Simulation summary

Q: What does HSE06 give for C substituting for O (C(O)) in a-ZrSiO4 (average over sites) (remark: this method failed its lab check; a learned potential made the glass)?
A: The (2-/0) CTL above the VBM is 3.83 eV, the (2-/0) CTL below the CBM is 1.74 eV, the (2-/+) CTL above the VBM is 3.66 eV and the (2-/+) CTL below the CBM is 1.91 eV.

Task: estimate the HSE06 result for interstitial H in amorphous Y2O3 (mean over sites) (remark: this method failed its lab check; a learned potential made the glass).
Answer: (0/+) CTL above the VBM 4.72 eV, (0/+) CTL below the CBM 0.47 eV, (-/0) CTL above the VBM 2.22 eV, (-/0) CTL below the CBM 2.98 eV, (-/+) CTL above the VBM 3.47 eV and (-/+) CTL below the CBM 1.72 eV

Q: What does r2SCAN give for Fe substituting for In (Fe(In)) in a-In2O3 (average over sites) (remark: the same calculation in HSE06 failed its lab check; a learned potential made the glass; only 2 of 6 sites gave a value)?
A: The (-/0) CTL above the VBM is 2.08 eV.

Task: estimate the HSE06 result for an interstitial C atom (C(i)) in a-SrTiO3 (average over sites) (remark: this method failed its lab check; a learned potential made the glass).
Answer: (2+/4+) CTL above the VBM 2.74 eV, (2+/4+) CTL below the CBM 2.06 eV, (0/2+) CTL above the VBM 3.62 eV, (0/2+) CTL below the CBM 1.19 eV, (2-/0) CTL above the VBM 3.81 eV and (2-/0) CTL below the CBM 1.00 eV

Task: estimate the r2SCAN result for interstitial F in amorphous WO3 (mean over sites) (remark: the same calculation in HSE06 failed its lab check; a learned potential made the glass).
Answer: (-/0) CTL above the VBM 0.27 eV

Q: What does HSE06 give for electrons trapped by the film itself in a-SiN1.333 (average over sites) (remark: this method failed its lab check in oxides; a learned potential made the glass)?
A: The (-/0) CTL above the VBM is 3.05 eV, the (-/0) CTL below the CBM is 1.16 eV, the (2-/-) CTL above the VBM is 3.02 eV, the (2-/-) CTL below the CBM is 1.18 eV, the (2-/0) CTL above the VBM is 3.04 eV and the (2-/0) CTL below the CBM is 1.17 eV.

Task: estimate the r2SCAN result for Sn substituting for Si (Sn(Si)) in a-HfSiO4 (average over sites) (remark: the same calculation in HSE06 failed its lab check; a learned potential made the glass).
Answer: (0/+) CTL above the VBM -0.10 eV, (-/0) CTL above the VBM 3.20 eV, (2-/-) CTL above the VBM 2.54 eV and (2-/0) CTL above the VBM 2.87 eV

Task: estimate the HSE06 result for As substituting for La (As(La)) in a-La2O3 (average over sites) (remark: this method failed its lab check; a learned potential made the glass).
Answer: (0/2+) CTL above the VBM 2.27 eV and (0/2+) CTL below the CBM 2.47 eV